formula & space group & system & theory & remark & result \\
\hline
cubic SnRhHfLi & F-43m & - & LDA & - & bulk elastic modulus 152 GPa \\
InSiTe3 & - & 2D slab, biaxial in-plane strain ε = -1.5% & PBEsol & doubtful & hole effective mass (harmonic mean over directions) 0.261 m_0 \\
tetragonal AuRbCs4O2Se & P4/mmm & - & r2SCAN & - & effective mass of electrons 0.91 m_0 \\
hexagonal Al3Fe2RhHf3 & P-62m & - & PBEsol & - & volume per atom 15.5 Å^3/atom \\
tetragonal Ni5Pt4 & I4/mmm & biaxial ε∥ = -0.8%, (001) plane & r2SCAN & - & magnetization M 0.63 μ_B/atom \\
trigonal Lu4AgLi3Se8 & P-3m1 & - & PBEsol & - & volume per atom 21.7 Å^3/atom \\
Ca2Ir2In & Immm & - & RPA@r2SCAN & - & formation energy from the elements -0.44 eV/atom \\
cubic InPtLi2 & F-43m & - & r2SCAN & - & electronic density of states near the Fermi level (within about 0.2 eV) 0.340 states/eV per atom; ⟨vF⟩ 9.195 10⁵ m/s; arithmetic mean of the Voigt and Reuss shear moduli 24.72 GPa; Young's modulus (Voigt–Reuss–Hill average) 67.11 GPa; single-crystal elastic constant C11 90.26 GPa; single-crystal elastic constant C12 72.39 GPa \\
Y2Pt6Al & C2/m & +1.5% biaxial strain in the (001) plane & PET-OMat-S (machine-learned potential) & - & volume per atom 18.5 Å^3/atom \\
AgNiS2 & P63/mmc & - & PET-OMat-S (machine-learned potential) & - & volume per atom 17.9 Å^3/atom \\
tetragonal Mo2V & I4/mmm & - & OFR2 & - & electronic density of states near the Fermi level (within about 0.2 eV) 0.512 states/eV per atom; ⟨vF⟩ 6.859 10⁵ m/s \\
trigonal TiCu2N2 & P-3m1 & - & r2SCAN & - & electronic density of states near the Fermi level (within about 0.2 eV) 0.183 states/eV per atom \\
hexagonal ZnAg4Sr & P-6m2 & biaxial ε∥ = +2%, (0001) plane & HISS & doubtful & electronic density of states near the Fermi level (within about 0.2 eV) 0.381 states/eV per atom \\
BaIn6Sn2 & P4/mmm & - & r2SCAN & doubtful & electronic density of states near the Fermi level (within about 0.2 eV) 0.634 states/eV per atom \\
tetragonal Ga2CoIr2FeHf2 & P-4m2 & - & PBEsol & - & formation energy from the elements -0.61 eV/atom \\
tetragonal NiTaTi2 & P4/mmm & - & r2SCAN & - & electronic density of states near the Fermi level (within about 0.2 eV) 0.802 states/eV per atom; ⟨vF⟩ 2.708 10⁵ m/s \\